compound, symmetry, system, functional, remark, result
Li3ClI2, No. 44, "tellurium-on-iodine substitution, substituted fraction x = 1/10", BLYP, -, net μ_spin per cell 1 Bohr magnetons; maximum site-projected spin moment 0.391 Bohr magnetons
CuRb2Cs3Sb2, No. 166, -, SevenNet-l3i5 (machine-learned potential), -, formation energy per atom -0.35 eV atom⁻¹
Ga2AgPt2, No. 127, "(100) surface, 7.4 Å thick layer", r²SCAN, -, average nearest-neighbor distance 2.581 Å; film thickness t from the outermost nuclear positions 5.944 Å; smallest interatomic separation 2.511 Å
NbAlBa2O6, No. 123, "neutral vacancy on the niobium sublattice, 40 atoms/cell", r²SCAN, -, mean radial shift ⟨Δr⟩ of the defect's first neighbours (negative if inward) 0.239 Å; maximum host-atom displacement 0.484 Å
Zn2GeTe4, I-42m, "neutral Te vacancy, 35-atom cell", HSE, -, calculated largest Eg near the Fermi energy 1.273 eV; calculated highest occupied to lowest unoccupied eigenvalue gap 1.273 eV
CuAgSr, No. 119, -, PET-MAD-S 1.6 (machine-learned potential), -, atomic volume 24.5 Å3/atom
Nb3Ti3Ge4, No. 38, -, GGA-PBEsol, -, formation energy per atom -0.66 eV atom⁻¹
MnF2, Pbcn, "Co substituting for Mn, 1 in 8", GGA-PBEsol, -, net μ_spin per cell 2 Bohr magnetons; maximum site-projected spin moment 4.271 Bohr magnetons
Ag3Te2, P2, "In substituting for Ag (10-fold site), 1 in 18", GGA-PBEsol, -, "near-Fermi-level density of states (DOS, window half-width ≈ 0.4 eV) 0.390 states/eV per atom"
CaNiSb2, P4/nmm, "(100) surface, 10.8 Å film", r2SCAN+rVV10, doubtful, "near-Fermi-level density of states (DOS, window half-width ≈ 0.2 eV) 0.613 states/eV per atom"
ordered Ge0.0625Si0.9375, No. 146, "neutral vacancy on the silicon sublattice (site 6 of 7), 32 atoms/cell", HSE, -, "near-Fermi-level density of states (DOS, window half-width ≈ 0.4 eV) 0.142 states/eV per atom"
ZrSc4, No. 87, "(110) surface, 10.1 Å thick layer", r2SCAN+SOC, doubtful: it includes the strain energy of another functional's geometry, surface energy 1.35 J m⁻²